monoclinic Ba₄PN (P2/m, #10) by BEEF-vdW → electronic DOS in a window of about ±0.2 eV centered on the Fermi energy 0.565 states/eV per atom
MoAl2 (Cmmm), on the lattice of TaAl2 by DFT-LDA → electronic DOS in a window of about ±0.2 eV centered on the Fermi energy 0.823 states/eV per atom
cubic AgTi₃ (Pm3̄n, #223), (001) plane strained biaxially by -1% by DFT-LDA → electronic DOS in a window of about ±0.2 eV centered on the Fermi energy 1.268 states/eV per atom
hexagonal PuCl₃ (P6₃/m, #176), (0001) plane strained biaxially by +3% by r²SCAN (remark: doubtful) → electronic DOS in a window of about ±0.2 eV centered on the Fermi energy 1.245 states/eV per atom, degree of spin polarisation around EF 100 %
D022 Ni₃V, (001) plane strained biaxially by +1.5% by TM → electronic DOS in a window of about ±0.2 eV centered on the Fermi energy 0.641 states/eV per atom, average Fermi velocity 2.740 10⁵ m/s, strain energy Es 4.824 meV atom⁻¹, ⟨σ∥⟩ (tension positive) 4.746 GPa
B2 NiMn (Pm-3m), +4.5% uniaxial strain along [111], other dimensions held by r2SCAN+rVV10 → electronic DOS in a window of about ±0.2 eV centered on the Fermi energy 0.508 states/eV per atom, average Fermi velocity 4.341 10⁵ m/s, degree of spin polarisation around EF -36.87 %, maximum local spin moment 3.909 μB, strain energy Es 22.94 meV atom⁻¹, uniaxial stress σ (positive in tension) 12.47 GPa
VPt2S3Se3 (P3m1) by LDA (VWN) → electronic DOS in a window of about ±0.2 eV centered on the Fermi energy 0.322 states/eV per atom, degree of spin polarisation around EF 66.82 %, maximum local spin moment 1.228 μB
trigonal TaZr₂Se₄Te₂ (P3m1, #156) by HSE06+D3(BJ) → electronic DOS in a window of about ±0.2 eV centered on the Fermi energy 0.313 states/eV per atom